Crystal, Case, Theory, Remark, Result
a-Al₂O₃ with a surface OH coverage of 7.2 per nm², "reaction O-H* + APTES → O-Si(OEt)2(C3H8N)* + EtOH (APTES = (3-aminopropyl)triethoxysilane), surface cell area 1.11 nm², p = 10 Pa", transition-state theory on HSE06-D3(BJ)//r²SCAN+rVV10, r2SCAN+rVV10 missed its lab check on sticking probabilities; crowded by its periodic images; one patch of a glass that a learned potential made; the slab has a lower form, Arrhenius activation energy of the reaction from the adsorbed state (250 °C) 1.18 eV; log10 of the rate constant of the reaction from the adsorbed state in s⁻¹ (250 °C) 0.6; log10 of the reverse rate constant in s⁻¹ (250 °C) -4.1; log10 of the reaction probability per collision (250 °C) -0.1
V_OH defect (one H inside an O vacancy) in a-In-Ga-Zn-O with In:Ga:Zn = 1:1:4, "defect of charge 0, H–Ga/Zn/Zn bond distances 1.68/1.71/2.20 Å, distance from H to the closest O atom 2.38 Å", r²SCAN, a learned potential made the glass, Bader charge of H -0.45 e